## Ca₂AuSi₃ (111) surface (Fmmm, no. 69)
r2SCAN results
surface energy γ: 1.0 J/m2

## Mg₆GaGe₂ (P-62m, no. 189)
r2SCAN results
cell volume per atom: 20 A^3/atom

## Ga₂TeSe₂ (I4₁md, no. 109)
r2SCAN+rVV10 results
ionisation energy of a hydrogen-like donor: 70.5 meV
aB* of a hydrogen-like donor: 11.6 Å
static dielectric constant for point-charge screening: 8.9

## ZnGa₂GeO₆ (R3, no. 146)
r2SCAN results
cell volume per atom: 10 A^3/atom

## SnVO4 (Cmmm)
r2SCAN+U results
surface oxygen vacancy formation energy: 2.59 eV

## ThPt₂Zn₄ (310) surface (P4₂/mnm, no. 136)
r2SCAN results
WF: 3.8 eV

## A15 Ti₃Ir (110) surface
r2SCAN+rVV10 results
WF: 3.4 eV

## CaPtSn (Pnma, no. 62)
r2SCAN results
compression modulus: 89 GPa

## RbCuTe₃ (P2₁/c, no. 14)
HSE06 results
theoretical VBM–CBM gap: 1.3 eV

## LaAsP₄ (P2₁/m, no. 11)
r2SCAN results
cell volume per atom: 23 A^3/atom

## CePtGe₂ (Immm, no. 71)
r2SCAN results
ρ: 9.81 g/cm^3
energy relative to the most stable decomposition products: -17 meV/atom
cohesive energy of the solid: 5.31 eV atom⁻¹
DOS at the Fermi level: 0.52 per eV per atom

## V₅Ge₃B (P6₃/mcm, no. 193), nonmagnetic calculation
r2SCAN results
E_f: -0.5 eV atom⁻¹